Crystal  Case  Theory  Remark  Relative energy of the parent bulk polymorph, referenced to bulk monoclinic P21/c [meV per cation]
freestanding (101)-oriented tetragonal HfO2 (P42/nmc) thin film with a thickness of 5 cation layers  indexing cell 3.6 Å × 3.6 Å × 5.2 Å, O-to-NH substitution density of 2 per 45 Å² per side  one-shot HSE06 on r²SCAN+rVV10 orbitals and geometries  not checked against measurements  155.5
freestanding (112)-oriented tetragonal Hf0.5Zr0.5O2 (P42/nmc) thin film with a thickness of 8 cation layers  3.6 × 3.6 × 5.2 Å cell setting, Hf/Zr ordered in alternate layers, 3 excess O bound as peroxide per 37 Å² of each surface  r²SCAN on r²SCAN+rVV10 geometries  not checked against measurements  114.1
a free-standing (100) film of 6 cation layers cut from non-polar orthorhombic (Pbcn) ZrO2  indexed on a 5.0 × 5.6 × 5.2 Å cell, bare  HSE06 on r²SCAN+rVV10 geometries  not checked against measurements  112.1